Simulation summary

With r2SCAN+rVV10, we obtain for the band of the C-N stretch of NH bonded to C and Si (mixed with the rock of CH3 bonded to C; Si-N stretch of NH bonded to C and Si; one mode per cell) at the reacting site before the step O-SiH2(NHtBu)* + H2O → O-SiH2(OH)* + tBuNH2 (earlier: SiH2(NHtBu)2 binds at O-H and loses NHtBu as tBuNH2) on OH-terminated amorphous InGaZnO4 (6.9 OH nm⁻²) (lateral cell size 1.2 nm²) (remark: such values missed their lab check in r2SCAN+rVV10; one small patch, and a learned potential made the glass) a harmonic wavenumber of 1012 cm-1.
With LAK on r2SCAN geometries, we obtain for an O atom (bonded to 3 Ga at 1.87 to 1.98 Å) in amorphous ternary oxide containing gallium and zinc in a mole ratio of 5 to 1 (melt-quench model no. 6, without defects) (remark: such values missed their lab check; a learned potential made the glass) a quadrupole coupling C_Q of ¹⁷O of 4.05 MHz.
With r2SCAN+rVV10, we obtain for one Sb atom on suspended single-layer 1H-MoTe2 containing one Mo vacancy (most stable binding configuration) a distance from the sheet's mid-plane of 0.00 Å, a Bader charge of Sb of 0.67 e, a Hirshfeld moment of Sb of 0.00 μB, a net spin moment of 1 μB and a shortest Sb-Te distance of 2.89 Å.
Calculations on the reaction O-H* + O-Ta(NtBu)(NEt2)2* → (O)2Ta(NtBu)(NEt2)* + HNEt2 (later ligand exchange; following O-H* + Ta(NtBu)(NEt2)3 → O-Ta(NtBu)(NEt2)2* + HNEt2; the grafted Ta is bonded to one O of the surface) on OH-terminated amorphous Ta2O5 (4.7 OH/nm²) (1.27 nm² slab cell) with transition-state theory on r2SCAN+rVV10 (remark: this method missed its lab check on barriers; may be largely strain; one patch of a glass that a learned potential made; other bonds change too; the starting surface has a lower form) yield a log10 of the rate constant of crossing the barrier in s⁻¹ (100 °C) of 6.8, a log10 of the rate constant of crossing the barrier in s⁻¹ (200 °C) of 8.0, a log10 of the rate constant of crossing the barrier in s⁻¹ (300 °C) of 8.8 and a log10 of the rate constant of crossing the barrier in s⁻¹ (400 °C) of 9.4.
With optB88-vdW//rev-vdW-DF2, we obtain for MoO2I2 adsorbed on Mo(321) precovered with 12.6 NH per nm² (1.11 nm² cell) (remark: the same calculation in rev-vdW-DF2 missed its lab check on clean surfaces; it may split as it lands) an adsorption energy (negative if bound) of -4.14 eV.
Calculations on a surface O atom (bonded to 5 Al; 2.2 Å below the adsorbate-free surface's top heavy atom; one of 2 alike) beside reacted SF4 (split into F3S (on O) and F (on Al)) on clean (0001)-oriented α-Al2O3 surface (adsorbed at an areal density of 0.73/nm²) with r2SCAN+rVV10 (remark: other products may be lower) yield a shortest bond length O-Al of 1.87 Å and a longest bond length O-Al of 2.17 Å.
Calculations on a Pt-on-Sb substitution in tellurantimony (antimony tritelluride) with r2SCAN+rVV10 yield a distance from the Pt atom to its nearest neighbour, Te (charge +1) of 2.73 Å, a displacement of the Pt atom from the lattice site (charge +1) of 0.32 Å, a distance from the Pt atom to its nearest neighbour, Te (charge -1) of 2.69 Å and a displacement of the Pt atom from the lattice site (charge -1) of 0.16 Å.
With PBE0-D3(BJ) on r2SCAN+rVV10 geometries, we obtain for one Ne atom in amorphous phase of HfAl2O5 (guest in the most stable position of one cell, its centre 2.3 Å from the nearest atom of the empty glass, nearest guest–host pair Ne–O at 2.46 Å) (remark: not checked against measurements; a learned potential made the glass) a solution energy (from the free gas, negative if bound) of 0.65 eV.
With HSE06, we obtain for a W vacancy defect in 2H-tungsten disulphide (N↑ − N↓ equivalent to 1 μB at q = -1 and 2 μB at q = -2) (remark: the spin is unsure; an unsure charge correction; such values missed their lab check) a relaxation energy (charge -1, from the geometry of charge -2) of 0.06 eV, a Huang Rhys factor (charge -1, from the geometry of charge -2) of 3.2, an effective phonon energy (charge -1, along the -1/-2 configuration coordinate) of 20 meV, a relaxation energy (charge -2, from the geometry of charge -1) of 0.06 eV, a Huang Rhys factor (charge -2, from the geometry of charge -1) of 3.1 and an effective phonon energy (charge -2, along the -1/-2 configuration coordinate) of 18 meV.
With r2SCAN, we obtain for a Ti atom (bonded to 5 N at 2.04 to 2.13 Å and 1 O at 2.24 Å; bonded to the added O; 2.3 Å into the electrode from the electrode's outer plane that the polarization points away from) at O on N's site (3.5 Å into the electrode from the electrode's outer plane that the polarization points towards) in a stack of orthorhombic Hf0.5Zr0.5O2 between TiN(111) electrodes (remark: one small model of the interface; the stack's own moments are left out) a Bader charge of Ti (ground state) of 1.79 e.
Calculations on gaseous NbCl4(OiPr) (name: tetrachloro(isopropoxo)niobium) with binary-encounter-Bethe (BEB) theory on Hartree-Fock orbitals with an ωB97M-V threshold (remark: not checked against measurements) yield an electron-impact ionization rate coefficient (Maxwellian electrons, kT = 2 eV) of 2.9e-16 m³/s, an electron-impact ionization rate coefficient (Maxwellian electrons, kT = 3 eV) of 3.1e-15 m³/s, an electron-impact ionization rate coefficient (Maxwellian electrons, kT = 5 eV) of 2.5e-14 m³/s and an electron-impact ionization rate coefficient (Maxwellian electrons, kT = 10 eV) of 1.5e-13 m³/s.
Calculations on the N–Si complex (N_{As}–Si_{As}) in zinc-blende gallium(III) arsenide (F-43m) (charge -1, Cs symmetry, local vibrational mode: the 3rd highest of 6) with r2SCAN yield a harmonic wavenumber of 426 cm-1, a harmonic wavenumber (64-site cell, one k-point) of 429 cm-1 and a harmonic wavenumber (¹⁵N in place of ¹⁴N at the defect's N) of 413 cm-1.
With DD-r2SCAN, we obtain for Al on Si's site next to Ga on Si's site in diamond cubic Si (Fd-3m) (net spin 0 μB at charge 0 and 1 μB at charge -1) a transition level above valence band (0/-1) of 0.40 eV and a transition level below conduction band (0/-1) of 0.75 eV.
Calculations on an As dangling bond (backed by one Al, one Ga and one In) with added Br near the interface of Al2O3 on As-terminated In0.5Ga0.5As(001) (site in In0.5Ga0.5As, distance to interface 2 = 0.8 Å, lower (001) face with As termination, next to Al2O3) with HSE06 (remark: one site in one model; the defect moves or rebonds away from this site; the site was built around H, so may be tight; a lower structure may be missing; the passivant doesn't stay bonded at the defect; not checked against measurements) yield a binding energy (positive if bound) relative to a free Br atom (Fermi level at the VBM of In0.5Ga0.5As) of 1.73 eV and a binding energy (positive if bound) relative to a free Br atom (Fermi level at mid-gap of In0.5Ga0.5As) of 2.25 eV.
With r2SCAN+rVV10, we obtain for a 5-atom In cluster on bare β-Si3N4(0001) (non-reacted adsorption configuration) (remark: this method missed its lab check; the heaped form may be barely stable, or a saddle; the surface is metastable, as it has a lower form) an energy of the heaped or upright form less the flat-lying form of 1.08 eV.
With LAK on r2SCAN geometries, we obtain for an O atom (bonded to 1 In and 1 Ga; 2.71 Å from the defect) at interstitial H (charge +1; as a hydroxyl; nearest metals In at 2.5 Å, In at 2.7 Å, In at 2.9 Å, In at 3.0 Å and In at 3.1 Å) in amorphous ternary oxide containing indium and gallium in a mole ratio of 3 to 1 (remark: such values missed their lab check; a learned potential made the glass) a quadrupole coupling C_Q of ¹⁷O of -5.54 MHz.
With r2SCAN on HSE06 geometries, we obtain for the N–Na complex (N_{O}–Na_{i}) in alpha-quartz silicon dioxide (P3221) (q = +1, S = 1/2, approximately C1 symmetry) a net spin on all the N atoms of 0.86 electrons, a net spin on all the Na atoms of 0.00 electrons, a net spin on all the O atoms of 0.14 electrons and a net spin on all the Si atoms of 0.00 electrons.
With HSE06, we obtain for a Ru-on-Zr substitution in baddeleyite (zirconium oxide) (charge -3, spin 1/2, about C1 symmetry, nucleus: O with 3 Zr at 2.07 to 2.16 Å, 2.99 Å from the atom with the most spin) (remark: this charge is never the stable one) a net p spin on the atom (in its PAW sphere) of 0.015 electrons.
With rev-vdW-DF2, we obtain for an ordered monolayer of the thiol C8H18S (R-SH → RS* + ½ H2, R = octyl) on bare WC(0001), ending in W (surface density 3.9 molecules per nm², 2 in each cell) a number of gauche bonds in the tails of 0 per cell, a mean number of bonds to the surface of 3 per molecule and a mean bond length from the molecule's S to the surface's W of 2.51 Å.
With r2SCAN on r2SCAN+rVV10 geometries, we obtain for the reaction Si-Si + CH3OH → Si-OCH3 + H-Si of one molecule with one Si-Si bond in a-Si:H with 10 at.% H (H12Si108 model) (one Si–Si bond (2.47 Å) chosen for a low-lying TS, with 4 Si around the attacked atom and 4 Si around the leaving atom, whose other bonds lie at 102°, 104° and 135° to it) (remark: the same calculation in r2SCAN+rVV10 missed its lab check on reaction energies; a learned potential made the glass; some cells of the glass have a lower form) a reaction energy (from the free gas and the empty glass, negative if favourable) of 0.10 eV.
With harmonic transition-state theory on RPBE//rev-vdW-DF2, we obtain for the reaction Ti(CH3)2Cp2* → Ti(cyclo[CCHCHCHCH])(CH3)2(Cp)* + H* on Si/Ti-terminated Ti5Si3(0001) (remark: the program warned about an electronic state; an adsorbate's ring lies on the surface, and has nearly left its metal; the barrier may be too low, as DFT didn't follow the whole path) a log10 of the backward rate constant in s⁻¹ (300 °C, per site at unit coverages) of -0.6.
Calculations on the reaction Co(Me-amd)2* + H* → Co(Me-amd)* + HMe-amd* on Si-terminated CoSi2(111) precovered with 8.1 H per nm² (1.49 nm² cell, HMe-amd: N,N'-dimethylacetamidine, Me-amd: N,N'-dimethylacetamidinate) with RPBE//rev-vdW-DF2 (remark: it may split as it lands; the layer has a lower arrangement that the search missed) yield an activation barrier from the separately adsorbed reactants of 1.26 eV.
Calculations on a free-standing (001) film of 6 cation layers cut from monoclinic (P21/c) Hf0.5Zr0.5O2 (Hf and Zr in alternate planes, 2×1 cell, bare, doped with 1 Sr for Hf and 1 O vacancy per 53 Å² cell, dopants in the outermost cation layer at the face with the lower vacuum level before doping) with LDA on r2SCAN+rVV10 geometries (remark: the same calculation in r2SCAN+rVV10 missed its lab check; includes a lasting rearrangement of the host) yield a segregation energy from the film's middle (negative if favorable) of -2.644 eV per Sr.
Calculations on a Cl atom (bonded to Cl) of intact adsorbed Cl2 on HfO2(001) (monoclinic, hydroxylated, bridging OH at 7.6 nm⁻²) (adsorbed at an areal density of 0.95/nm²) with r2SCAN+rVV10 yield a bond length Cl-Cl of 2.07 Å and a height above the adsorbate-free surface's top heavy atom of 2.7 Å.
Calculations on Be on Ga's site next to Li on Ga's site in beta-Ga2O3 (C2/m) (charge -2, spin 1/2, on the Ga site with 4 O at a mean 1.84 Å and the Ga site with 6 O at a mean 2.00 Å, about C1 symmetry, nucleus: O with 3 Ga at 1.86 to 1.95 Å, 2.67 Å from the atom with the most spin) with DD-PBE0 on HSE06 geometries yield an isotropic ¹⁷O hyperfine coupling a of -14.0 MHz, an axial ¹⁷O hyperfine coupling b (A∥ = a + 2b) of -10.0 MHz, a quadrupole coupling eQVzz/h of ¹⁷O of 5.27 MHz and a net spin on the atom (in its Voronoi cell) of 0.054 electrons.
Calculations on a Br-on-N substitution in GaAl7N8 (Cm) (chemically ordered alloy, 4b position with a first shell of 3 Al and 1 Ga at a mean radius of 1.90 Å) with r2SCAN with HSE06 band edges (remark: such peaks were too low in GaN) yield an emission peak if radiative (hole capture at charge +1) of 2.98 eV.
Calculations on an O atom (bonded to 1 In and 2 Ga; to 1 In, 2 Ga and 1 Zn without the defect; 3.01 Å from the defect) at interstitial H (charge +1; as a hydroxyl; nearest metals Ga at 2.4 Å, Ga at 2.6 Å, In at 2.7 Å, Ga at 2.8 Å and Ga at 3.0 Å) in amorphous phase of In-Ga-Zn-O with 2:3:1 cation stoichiometry with r2SCAN (remark: such values missed their lab check; a learned potential made the glass) yield a quadrupole coupling C_Q of ¹⁷O of 5.28 MHz and a field-gradient asymmetry η of 0.26.
With r2SCAN with semicore states, we obtain for an O atom (bonded to 1 Ga and 3 Zn at 1.83 to 2.41 Å) in amorphous In-Ga-Zn oxide (In:Ga:Zn = 1:3:6) (defect-free, quenched sample 6) (remark: such values missed their lab check; a learned potential made the glass) a quadrupole coupling C_Q of ¹⁷O of 2.88 MHz.
With HSE06, we obtain for interstitial O atom in the vicinity of the a-HfO2/a-InGa3Zn2O8 interface (interface 1, 0.2 Å into a-InGa3Zn2O8, bonds to 1 Hf + 1 O + 1 Zn (q = 0) and to 1 Hf + 1 In + 1 Zn (q = -2)) (remark: one site in one model) a net spin moment (charge state -1) of 1 μB, a length of the O atom's shortest bond, to Hf (charge state -1) of 2.198 Å, an intrinsic atomic orbital (IAO) charge of the O atom (charge state -1) of -0.49 e and a largest Hirshfeld spin of one atom, on O (charge state -1) of 0.85 μB.
With HSE06, we obtain for interstitial F atom in the vicinity of the a-HfO2/a-InGaZnO4 interface (5.0 Å into the amorphous InGaZnO4 from interface 2, bonded to 1 In + 1 Zn at charge -1, Fermi level at the VBM of amorphous InGaZnO4, against F2 molecules) (remark: one site in one model; not checked against measurements) a formation energy (charge -1) of 0.07 eV.
Calculations on charge-compensated Al-doped tetragonal ZrO2 (P42/nmc) with Al on 12.5% of cation sites and vacancies on 3.12% of O sites (Zr28Al4O62 SQS supercell, one configuration, matched to the polar phase's (001) plane at 0% biaxial strain, own lowest-energy orientation) with r2SCAN+rVV10 (remark: the tetragonal cell is distorted, and is tetragonal only on average) yield a volume per cation site of 33.34 Å³ and a mean in-plane stress (positive if tensile) of 1.9 GPa.
Calculations on the reaction Ir(C2H4)2(Cp)* → Ir(cyclo[CCHCHCHCH])(C2H4)2* + H* on Ir(211) precovered with 1.6 (Cp) per nm² (simulation cell of 1.82 nm² in the surface plane) with r2SCAN+rVV10//rev-vdW-DF2 (remark: the same calculation in rev-vdW-DF2 missed its lab check on clean surfaces' barriers) yield an energy of the transition state relative to the gas-phase reactant of -3.27 eV and an energy of the transition state less that on the clean surface, both relative to the gas of 1.28 eV.